formula	symmetry	functional	calculated band gap [eV]
Cs2CuMnI6	I4/mmm	DFT-HSE06	0.71